The (001) facet of La1 Sn1 (space group Cmcm) (top layer La1 Sn1, then La1 Sn1) was studied in r2SCAN, where its Δz of surface La (positive away from the slab center) equals 0.00 Å and its Δz of surface Sn (positive away from the slab center) equals 0.10 Å.
The (110) facet of Hg2 O3 Zn1 (space group Cmc21) (top layer HgZnO, then O and, on the other side, top layer O, then 2 Hg) was studied in r2SCAN, where its γ_avg equals 0.62 J/m² and its mean direction-averaged surface stress (tensile positive) equals -1.4 N/m.
The (01-120) facet of Hg1 In4 P4 S1 (space group R3m) (top layer In4P4S, then Hg, from the bulk band edges) was studied in r2SCAN+rVV10, where its electron affinity χ equals 4.84 eV.
Within HSE06, the (111) facet of half-Heusler ScRhTe (top layer Te, then Rh, from the bulk band edges) is found to have an electron affinity χ of 4.14 eV.
Cu as a dilute alloying solute in Ga1 Pt1 Th1 (space group P-62m) was studied in r2SCAN (remark: it replaces Ga), where its enthalpy of solution at saturation equals 0.20 eV and its volume change ΔV equals -2.6 Å³ per solute atom.
Mo(Ti) in anatase titanium dioxide (space group I41/amd) was studied in r2SCAN with HSE06 band edges (remark: further charges may be stable), where its number of unpaired electrons (q = +2) equals 0.00, its number of unpaired electrons (q = +1) equals 1 and its number of unpaired electrons (q = 0) equals 0.00.
Co on Sn's site in BaSn2O3 (space group C2/c) was studied in r2SCAN with HSE06 band edges (remark: further charges may be stable), where its PL FWHM (300 K, hole capture, initial charge -1) equals 0.47 eV.
H(i) in Ag2 Si1 Te4 Zn1 (space group I-4) was studied in r2SCAN+rVV10 with HSE06 band edges, where its (1-/1+) level relative to the valence band maximum equals 0.53 eV and its (1-/1+) level's depth below the conduction band minimum equals 1.03 eV.
The F(O)-Hf(Si) complex in low quartz (silica) was studied in PBE0, where its (1-/1+) level relative to the valence band maximum equals 5.57 eV.
Within r2SCAN, the V(O)-H(i) complex in corundum (alumina) (remark: the atom fills the vacancy) is found to have a pairing energy for V(O)^{×} + H(i)^{•} → (V(O)–H(i))^{•} (positive means attraction) of 3.62 eV.
The (010) facet of Cu1 Mn1 O4 V1 (space group Cmcm) (top layer a half-occupied layer of O, then Cu, V, 2 O, 2 Mn, 2 O, V, Cu and 4 O, from the bulk band edges) was studied in HSE06, where its electron affinity χ equals 4.09 eV.
A configurationally random alloy of TeS (S content 37.3%) (space group P3121) was studied in r2SCAN+rVV10, where its mean separation between nearest-neighbor tellurium atoms equals 2.81 Å, its mean Te–S NN distance equals 2.48 Å and its mean separation between nearest-neighbor sulfur atoms equals 2.07 Å.
Within r2SCAN, vacancy-mediated O self-diffusion in wurtzite zinc oxide (doubly positive) (remark: not checked against measurements) is found to have a migration barrier for a nearest-neighbor hop of 3.21 Å of 1.53 eV.
The (110) surface of MgZn3Te4 (space group I-42m) (ending in Zn2Te over Te, from the bulk band edges) was studied in r2SCAN+rVV10, where its ionization potential equals 5.65 eV.
Within r2SCAN+U, the (010) surface of SrCaCrF7 (space group Pnma) (ending in F over F and SrCaCrF3) is found to have a Cr magnetic moment (topmost sites, within atomic spheres) of 2.38 Bohr magnetons.
Within r2SCAN+rVV10, Cl7 In3 S1 (space group P3m1) is found to have a mean atomic volume of 25.6 Å3/atom.
Within r2SCAN with HSE06 band edges, As(P) in Li3P7 (trilithium heptaphosphide) (space group P212121) (4a site at (0.03, 0.93, 0.23)) (remark: further charges may be stable) is found to have a (2-/0) level relative to the valence band maximum of 2.23 eV and a (2-/0) level's depth below the conduction band minimum of 0.30 eV.
The (001) facet of Cu2 Fe1 Ge1 S4 (space group I-42m) (top layer a half-occupied layer of Cu, then 2 S, from the bulk band edges) was studied in HSE06, where its ionization potential equals 5.50 eV.
The (100) facet of F1 Mg2 N1 (space group I41/amd) (top layer F1 Mg2 N1, then F1 Mg2 N1, from the bulk band edges) was studied in r2SCAN, where its electron affinity χ equals 1.38 eV.
Within r2SCAN, the (100) surface of DyPtSb (space group F-43m) (ending in half a plane of Pt over DySb) (remark: 4f levels left out) is found to have a calculated surface band gap of 0.00 eV.
Within HSE06, Sm(Ca) in orthorhombic CaGe2O5 (remark: 4f levels left out) is found to have a (0/1+) level relative to the valence band maximum of 4.83 eV and a (0/1+) level's depth below the conduction band minimum of 0.04 eV.
Within r2SCAN with HSE06 band edges, O(F) in B3 Ca5 F1 O9 (space group Cm) (remark: further charges may be stable) is found to have an E_ZPL (electron capture, initial charge 0) of 4.25 eV, a Franck-Condon shift dFC for capture of an electron by a center of charge 0 of 1.42 eV, an avg. phonon energy (e⁻ capture at q = 0) of 50 meV, a lower-bound estimate of the Huang–Rhys parameter S for electron trapping in charge state 0 of 28.8, a classical barrier for nonradiative electron capture in the 0 charge state of 1.40 eV and a peak emission energy Eem for electron capture at charge 0 (if radiative) of 2.83 eV.
Within r2SCAN with HSE06 band edges, C on O's site in Al3O3N (space group R-3m) (remark: further charges may be stable) is found to have a (0/1+) level relative to the valence band maximum of 2.38 eV, a (0/1+) level's depth below the conduction band minimum of 3.48 eV, a (1-/0) level relative to the valence band maximum of 2.42 eV, a (1-/0) level's depth below the conduction band minimum of 3.44 eV, a (2-/1-) level relative to the valence band maximum of 4.07 eV and a (2-/1-) level's depth below the conduction band minimum of 1.78 eV.
Within HSE06, H(i) in Mg2SiO4 (magnesium orthosilicate) (space group Cmc21) is found to have a (1-/1+) level relative to the valence band maximum of 4.41 eV and a (1-/1+) level's depth below the conduction band minimum of 2.33 eV.
Within r2SCAN with HSE06 band edges, N(Se) in Pt2 Se3 Tl1 (space group P-3m1) is found to have a zero-phonon line for hole capture in charge state -1 of 0.79 eV, a lattice relaxation energy for hole capture by the -1 charge state of 0.20 eV, an average phonon energy for hole capture in charge state -1 of 42 meV, a lower limit of the Huang-Rhys parameter for hole capture at q = -1 of 4.8, a classical activation barrier to radiationless hole capture at a centre of charge -1 of 0.44 eV and an emission maximum assuming radiative hole capture by a center of charge -1 of 0.59 eV.
Within r2SCAN with HSE06 band edges, Mg(Y) in A-type yttrium oxide (space group P-3m1) (remark: further charges may be stable) is found to have an E_ZPL (electron capture, initial charge 0) of 4.73 eV, a Franck-Condon shift dFC for capture of an electron by a center of charge 0 of 1.43 eV, an avg. phonon energy (e⁻ capture at q = 0) of 46 meV, a lower-bound estimate of the Huang–Rhys parameter S for electron trapping in charge state 0 of 31.2, a classical barrier for nonradiative electron capture in the 0 charge state of 1.92 eV and a peak emission energy Eem for electron capture at charge 0 (if radiative) of 3.31 eV.
Br on Se's site in Tl3VSe4 (space group I-43m) was studied in r2SCAN+rVV10 with HSE06 band edges, where its PL FWHM (300 K, hole capture, initial charge 0) equals 0.31 eV.
Within r2SCAN with HSE06 band edges, Sm(Pr) in Pr2O2Te (praseodymium oxytelluride) (space group I4/mmm) is found to have a number of unpaired non-4f electrons (q = +1) of 1 and a number of unpaired non-4f electrons (q = 0) of 0.00.
Sn on Bi's site in Sr2Bi2O7 (space group Imma) (site 4d at 0.25 0.25 0.75, in equilibrium with the phases into which the crystal would decompose) was studied in r2SCAN with HSE06 band edges, where its formation energy (charge +1, Fermi level at VBM) equals 0.96 eV, its formation energy (charge 0, Fermi level at VBM) equals 1.59 eV and its formation energy (charge -1, Fermi level at VBM) equals 2.27 eV.
Mg(i) in Mg3 Te4 Zn1 (space group P-43m) (under the most favorable growth conditions for the defect) was studied in r2SCAN+rVV10 with HSE06 band edges, where its formation energy (charge +2, Fermi level at VBM) equals -1.23 eV and its formation energy (charge 0, Fermi level at VBM) equals 3.48 eV.
Within r2SCAN, the (0001) facet of Au1 Ga1 Hf1 (space group P-6m2) (top layer Hf, then Au) is found to have an E_vac − EF of 3.30 eV.
Within r2SCAN with HSE06 band edges, N(O) in Cs1 Na1 O3 Ti1 (space group Cmcm) (on the 8e position, fractional coordinates 0.29, 0, 0) is found to have an emission linewidth at 300 K for electron capture by the 0 charge state of 0.65 eV.